crystal & space group & theory & result \\
\hline
Ru5InAl4 & P4/mmm & MACE-MPA-0 (machine-learned potential) & formation energy from the elements -0.49 eV per atom \\
Pd$_{2}$AsTe$_{3}$ & P$\bar{3}$m1 & r²SCAN & cell volume per atom 23.5 Å^3/atom \\